Computed values

[PBEsol at r2SCAN's lattice] diamond cubic Si (Fd-3m), S on Si's site next to interstitial Cl, charge +1, Cs symmetry: defect bond length d_Cl-Si from a single-k-point calculation in the 64-site supercell = 2.089 angstrom, average S–Si bond length (3 bonds of the defect S, 64-site supercell, single k-point) = 2.326 angstrom
[r2SCAN+rVV10] dried amorphous SiO2, with strained, exposed Si and 1.4 free OH per nm², Cl atom (bonded to Si of the surface) of reacted AlCl3 (split into AlCl2 (on O) and Cl (on Si)), coverage 0.69 per nm² (remark: one small patch, and a learned potential made the glass; the surface is metastable, as it has a lower form; other products may be lower): adsorbate–surface Cl–Si bond length = 2.02 angstrom, Δz above the uppermost heavy atom of the adsorbate-free surface = 0.5 angstrom